| formula | functional | remark | activation barrier from the separately adsorbed reactants [eV] |
|---|---|---|---|
| elementary step CH3NC(CH3)O* + O* → CH3C(O)NCH2* + OH* on Ru(0001) | rev-vdW-DF2 | this method missed its lab check | 1.42 |
| the reaction MoO2Cl2* + BH2* → MoO2Cl* + BH2Cl* on Mo(111) | r²SCAN+rVV10//rev-vdW-DF2 | the same calculation in rev-vdW-DF2 missed its lab check; the saddle has no imaginary mode on a rigid slab; the barrier may be too low, as DFT didn't follow the whole path; the saddle is mainly another motion than the bond's breaking | 1.76 |